{"compound": "TlKCs2F6", "space_group": "C2/m", "method": "DFT-HSE06", "theoretical direct band gap [eV]": 6.05, "theoretical band gap including spin-orbit coupling [eV]": 5.82, "theoretical minimum vertical band gap in the presence of SOC [eV]": 6.03}
{"compound": "K5AuO2Br2", "space_group": "Pbam", "method": "DFT-HSE06", "theoretical direct band gap [eV]": 3.43, "theoretical band gap including spin-orbit coupling [eV]": 3.35, "theoretical minimum vertical band gap in the presence of SOC [eV]": 3.38}
{"compound": "V2OF5", "space_group": "Pc", "method": "DFT-HSE06", "theoretical direct band gap [eV]": 2.84}
{"compound": "C7H4N2O2", "space_group": "P212121", "method": "DFT-HSE06", "theoretical direct band gap [eV]": 3.74, "theoretical band gap including spin-orbit coupling [eV]": 3.74}
{"compound": "SrCd3Br8", "space_group": "R-3m", "method": "DFT-HSE06", "theoretical direct band gap [eV]": 3.98, "theoretical band gap including spin-orbit coupling [eV]": 3.82, "theoretical minimum vertical band gap in the presence of SOC [eV]": 3.82}
{"compound": "Ag2RbPSe4", "space_group": "I-42m", "method": "r2SCAN+rVV10", "theoretical direct band gap [eV]": 1.14}
{"compound": "Pa3PuO8", "space_group": "Pm-3m", "method": "DFT-HSE06", "theoretical direct band gap [eV]": 0.27}
{"compound": "RhMnO4", "space_group": "I41md", "method": "DFT-HSE06", "theoretical direct band gap [eV]": 0.91}
{"compound": "AlCd2LiTe4", "space_group": "I-4", "method": "DFT-HSE06", "theoretical direct band gap [eV]": 2.37, "theoretical band gap including spin-orbit coupling [eV]": 2.08, "theoretical minimum vertical band gap in the presence of SOC [eV]": 2.08}
{"compound": "NdTl2KI6", "space_group": "R3", "method": "DFT-HSE06", "remark": "4f levels left out", "theoretical direct band gap [eV]": 3.76, "theoretical band gap including spin-orbit coupling [eV]": 3.52, "theoretical minimum vertical band gap in the presence of SOC [eV]": 3.57}
{"compound": "GeP2S6", "space_group": "R3", "method": "r2SCAN+rVV10", "theoretical direct band gap [eV]": 1.32}
{"compound": "Ba5SrSb4", "space_group": "C2/m", "method": "DFT-HSE06", "theoretical direct band gap [eV]": 0.58, "theoretical band gap including spin-orbit coupling [eV]": 0.24, "theoretical minimum vertical band gap in the presence of SOC [eV]": 0.55}
{"compound": "GaCu2SmSr2O7", "space_group": "Ima2", "method": "DFT-HSE06", "remark": "4f levels left out", "theoretical direct band gap [eV]": 3.35}
{"compound": "Li2HfTiIr2Ge2", "space_group": "P-4m2", "method": "DFT-HSE06", "theoretical direct band gap [eV]": 2.28, "theoretical band gap including spin-orbit coupling [eV]": 1.82, "theoretical minimum vertical band gap in the presence of SOC [eV]": 2.28}
{"compound": "Cu2Mn2Sr3Sb4", "space_group": "P-3m1", "method": "DFT-HSE06", "theoretical direct band gap [eV]": 1.42}
{"compound": "Sr6PN2F3", "space_group": "C2/m", "method": "DFT-HSE06", "theoretical direct band gap [eV]": 2.10, "theoretical band gap including spin-orbit coupling [eV]": 1.96}
{"compound": "Nb2Ti2Cu3O12", "space_group": "C2/m", "method": "DFT-HSE06", "theoretical direct band gap [eV]": 3.16}
{"compound": "AlGaAu2Se4", "space_group": "I-4", "method": "r2SCAN+rVV10", "theoretical direct band gap [eV]": 0.16, "theoretical band gap including spin-orbit coupling [eV]": 0.10}
{"compound": "GaInCuO4", "space_group": "R3m", "method": "DFT-HSE06", "theoretical direct band gap [eV]": 1.10}
{"compound": "RhCuTlCl6", "space_group": "C2", "method": "r2SCAN+U+rVV10", "theoretical direct band gap [eV]": 0.76, "theoretical band gap including spin-orbit coupling [eV]": 0.71}
{"compound": "RuU3Rb2O12", "space_group": "R-3m", "method": "DFT-HSE06", "theoretical direct band gap [eV]": 1.91}
{"compound": "Pb2UTeO8", "space_group": "P21/c", "method": "DFT-HSE06", "theoretical direct band gap [eV]": 3.49, "theoretical band gap including spin-orbit coupling [eV]": 3.31, "theoretical minimum vertical band gap in the presence of SOC [eV]": 3.31}
{"compound": "Ta2Sr3O8", "space_group": "C2/c", "method": "DFT-r2SCAN", "theoretical direct band gap [eV]": 4.46, "theoretical band gap including spin-orbit coupling [eV]": 4.44}
{"compound": "CuBiLaBaO5", "space_group": "P4mm", "method": "DFT-HSE06", "theoretical direct band gap [eV]": 1.56, "theoretical band gap including spin-orbit coupling [eV]": 1.55}